Computed values

crystal & space group & case & functional & remark & result \\
\hline
wurtzite-type GaN with boron substituted on 16.7% of the cation sites & - & (0001) film, 0% biaxial strain, Ga40B8N48 SQS cell, homogeneous polarization switching via the h-BN-like structure & DFT-LDA & - & spontaneous polarization (half the charge switched along c) 145.6 μC/cm² \\
gas-phase reaction BH2(OEt) → BH(OEt) + H & - & - & a collision-limit estimate on ωB97M-V//PBE0-D3(BJ) & not checked against measurements & log10 of an upper bound on the high-pressure rate constant in s⁻¹ (200 °C) -31.6; log10 of an upper bound on the high-pressure rate constant in s⁻¹ (300 °C) -23.2; log10 of an upper bound on the high-pressure rate constant in s⁻¹ (400 °C) -17.2 \\
amorphous InGaZnO4 with a low mass density of 4.75 g cm⁻³ & - & O atom (bonded to 2 In and 1 Zn; 3.13 Å from the defect) at an O vacancy (charge +2; the missing O was bonded to 2 In and 1 Ga; nearest metals In at 1.9 Å, In at 2.5 Å, Ga at 2.7 Å, Ga at 3.4 Å and In at 3.8 Å) & r2SCAN meta-GGA & such values missed their lab check; a learned potential made the glass; the sign means little, as η is near 1 & quadrupole coupling C_Q of ¹⁷O 4.93 MHz; field-gradient asymmetry η 0.90 \\
α-quartz SiO2(0001) with a surface concentration of geminal silanols of 9.7 × 10¹⁴ cm⁻² & - & ordered monolayer of the silanetriol C6H7F9O3Si (O-H* + R-Si(OH)3 → O-Si(OH)2R* + H2O, R = 1H,1H,2H,2H-perfluorohexyl), coverage 3.25 molecules nm⁻², 2 per surface cell & r²SCAN+rVV10 on rev-vdW-DF2 geometries & not checked against measurements; the silanes aren't cross-linked & reaction energy per molecule (from the uncoated surface and the gas, negative if favourable) -0.91 eV \\
a-InGaZnO (In:Ga:Zn = 3:1:2) & - & In atom (bonded to 6 O; 3.68 Å from the defect) at an O vacancy (charge +2; the missing O was bonded to 1 In, 2 Ga and 1 Zn; nearest metals Zn at 2.0 Å, In at 2.1 Å, Ga at 2.2 Å, Ga at 2.3 Å and In at 3.7 Å) & r2SCAN meta-GGA & not checked against measurements; a learned potential made the glass; includes a lasting rearrangement of the glass; without the cell's charged background, about 0.2 eV higher per unit of positive charge; with the core hole its sign may differ & initial-state In 1s binding-energy shift (relative to its element's mean in the defect-free film) 0.13 eV; initial-state In 1s binding-energy shift (relative to the same atom without the defect) 0.38 eV \\
Ni2Si2Y & I4/mmm & r2SCAN-relaxed structure & HSE06 hybrid DFT & - & product ρλ of resistivity and mean free path (constant mean free path, along a) 12.0 ×10⁻¹⁶ Ω m²; product ρλ of resistivity and mean free path (constant mean free path, along c) 7.87 ×10⁻¹⁶ Ω m²; product ρλ of resistivity and mean free path (constant mean free path, from the conductivity's mean over directions) 10.2 ×10⁻¹⁶ Ω m² \\
SiH2Cl + I⁻ channel of DEA to gaseous SiH2ClI & - & - & B2GP-PLYP-D3(BJ)//ωB97X-D3(BJ) & not checked against measurements & thermochemical threshold energy at 0 K 0.22 eV \\
gas-phase dissociative electron attachment e⁻ + GeCl(OEt) → Ge(OEt) + Cl⁻ & - & - & PBE0-D3(BJ)//ωB97X-D3(BJ) & not checked against measurements & thermochemical threshold energy at 0 K 0.77 eV \\
SiMe3F adsorbed on bare Ru(0001) & - & coverage 0.99 per nm², intact & rev-vdW-DF2 & the same calculation in r2SCAN+rVV10 missed its lab check; at best metastable, as a reacted form is lower in r2SCAN+rVV10 & adsorption energy (negative if bound) -0.47 eV \\
2×1-reconstructed Si0.5Ge0.5(100) surface, one H per dimer atom & - & etch step H(g) → H (on the site's own Si), with the surface's Ge-Si parted (the first reaction of H• near the Si-Ge dimer bond of (*Ge)2(*GeH)SiH), starting geometry around one Si atom: Si-H bond of 1.49 Å, Si-Ge bonds of 2.38, 2.39 and 2.44 Å, in a cell of 1.22 nm² & HSE06-D3(BJ)//r²SCAN+rVV10 with a ωB97M-V cluster correction & not checked against measurements; one random arrangement of the alloy & reaction energy (from the separated reactants to the product) -1.23 eV \\
slab model of the tetragonal ZrO2 (110) surface (P42/nmc, free-standing, 6 cation layers) & - & planes indexed in a 3.6 × 3.6 × 5.2 Å lattice, strained by +1.5% along both in-plane axes, bare surfaces, constrained to retain its symmetry & r²SCAN+rVV10 & not checked against measurements; keeps its phase only while its symmetry is held & spacing between cation layers 1 and 2 (counted from the surface, mean of both faces) 2.581 Å; spacing between cation layers 2 and 3 (counted from the surface, mean of both faces) 2.555 Å; spacing between cation layers 3 and 4 (counted from the surface, mean of both faces) 2.546 Å \\
CsCl-type NiAl Σ3 (112)[1-10] symmetric tilt boundary with interstitial B & - & solute coverage 1.24 atoms/nm² & r²SCAN + Landauer transport & this method missed its lab check on pure metals' clean boundaries; may not be converged & specific resistance added to the clean boundary's 0.101 fΩ m²; specific resistance 0.392 fΩ m²; mean electron reflection probability 29.1 %; Landauer conductance per area 0.7425 ×10¹⁵ S/m² \\